Computed values

amorphous Al2O3 film surface with an areal OH density of 7.2/nm², inhibitor layer of imidazole (bound by imidazole → imidazole*), simulation cell cross-section 1.11 nm² / rev-vdW-DF2//r2SCAN+rVV10 (remark: r2SCAN+rVV10 missed its lab check on layers' densities and losses; one more molecule would fit; one patch of a glass that a learned potential made; the slab has a lower form) / areal density at saturation (limit: no sites left, or further molecules bound more than 0.5 eV less strongly than the first): 0.9 molecules per nm²